crystal  symmetry  case  functional  remark  result
Cr-Ni-Al compound CrNi₂Al₃  P4/mmm  under biaxial strain of +1% in the (001) plane  r2SCAN  not the ground state  ε_⊥ (normal to the (001) plane) -1.609 %
Ag-Rh compound Ag₂Rh₅  I4/mmm  -  PBEsol  -  atomic volume 14.4 Å³/atom